Computed values

When NaY(BH4)4 [C2221] is calculated with DFT-r2SCAN (remark: without LO-TO splitting), the top optical phonon is 2583 cm⁻¹.